DFT results

We ran HSE06 ΔSCF on r²SCAN+rVV10 geometries on a Mg atom (bonded to 6 C, and to 2 F of the surface) of intact adsorbed MgCp2 on amorphous Al2O3 with a surface fluorine density of 7.2 nm⁻² (at a coverage of 0.90/nm²) (remark: not checked against measurements; one small patch, and a learned potential made the glass; the surface is metastable, as it has a lower form; partly dissociated, with a bond stretched by over 18%; a bond of the surface opens) and found that its core-level Mg 2p3/2 binding-energy shift relative to Mg bonded to 10 C in gaseous MgCp2 is 1.01 eV.

We ran r²SCAN ΔSCF on r²SCAN+rVV10 geometries on a surface Mg atom (bonded to 5 O, and to O of the adsorbate; 0.1 Å above the adsorbate-free surface's top heavy atom) beside intact adsorbed AlMe2(OiPr) on pristine MgO(100) (at a coverage of 0.71/nm²) (remark: its lab check passed, but had no case like this) and found that its Mg 2p3/2 chemical shift referenced to the substrate's own Mg 2p3/2 line is 0.38 eV, its Mg 2p3/2 BE shift from the substrate line (initial-state part only) is 0.21 eV and its final-state relaxation term in BE(Mg 2p3/2) − BE(substrate Mg 2p3/2) is 0.17 eV.